1. Nd3SbO7 in Cmcm: r2SCAN shifted to the HSE06 gap refractive index along the a axis at 589 nm 1.99, refractive index n along [010] at λ = 589 nm 2.00, refractive index n_c at 589 nm 2.00
2. O7 Tl2 U2 in C2/m: r2SCAN shifted to the HSE06 gap with spin–orbit coupling refractive index n along [010] at λ = 589 nm 2.08, refractive index at 589 nm at 50° to the c axis 2.23, refractive index for 589 nm light polarised at an angle of 29° to the a-axis 2.25
3. Bi1 Ge1 Mn1 O5 in C2/c: r2SCAN+U shifted to the HSE06 gap refractive index n along [010] at λ = 589 nm 2.18, refractive index for 589 nm light polarised at an angle of 9° to the a-axis 2.22, refractive index at 589 nm nearly normal to the ab plane 2.28
4. Na3Mg2SbO6 in C2/m: r2SCAN shifted to the HSE06 gap refractive index along c* at a wavelength of 589 nm 1.70, refractive index n along [010] at λ = 589 nm 1.74, refractive index along the a axis at 589 nm 1.74
5. CaZnBr4 in Cmcm: r2SCAN+rVV10 shifted to the HSE06 gap refractive index along the a axis at 589 nm 1.84, refractive index n along [010] at λ = 589 nm 1.86, refractive index n_c at 589 nm 1.89
6. C₆H₈BaN₆O₈ in P1̄: r2SCAN+rVV10 shifted to the HSE06 gap refractive index for 589 nm light polarised at an angle of 37° to the a-axis 1.49, refractive index at 589 nm at 25° to the c axis 1.81, refractive index at 589 nm for light polarized at 49° to b 1.88
7. C6H9N2O5P in Cc: r2SCAN+rVV10 shifted to the HSE06 gap refractive index at 589 nm at 52° to the c axis 1.52, refractive index n along [010] at λ = 589 nm 1.74, refractive index for 589 nm light polarised at an angle of 36° to the a-axis 1.78
8. Cl7 Dy2 Rb1 in Pnma: r2SCAN+rVV10 shifted to the HSE06 gap refractive index along the a axis at 589 nm 1.77, refractive index n along [010] at λ = 589 nm 1.81, refractive index n_c at 589 nm 1.80
9. Au1 Rb2 S4 Ta1 in Fddd: r2SCAN+rVV10 shifted to the HSE06 gap refractive index along the a axis at 589 nm 2.47, refractive index n along [010] at λ = 589 nm 2.33, refractive index n_c at 589 nm 2.31
10. CaAs2O6 in C2/c: r2SCAN shifted to the HSE06 gap refractive index for 589 nm light polarised at an angle of 21° to the a-axis 1.80, refractive index n along [010] at λ = 589 nm 1.84, refractive index at 589 nm at 23° to the c axis 1.86; vs experiment: CaAs2O6 (P-31m): refractive index = 1.629 (at 589 nm, least principal value)
11. Ca1 F6 In1 V1 in P312: r2SCAN+U shifted to the HSE06 gap index of refraction at 589 nm for light polarized perpendicular to the c-axis 1.60, refractive index n_c at 589 nm 1.58
12. K1 Np1 Rb2 Se4 in P2/m: r2SCAN+rVV10 shifted to the HSE06 gap refractive index n along [010] at λ = 589 nm 2.20, refractive index for 589 nm light polarised at an angle of 52° to the a-axis 2.18, refractive index at 589 nm at 34° to the c axis 2.55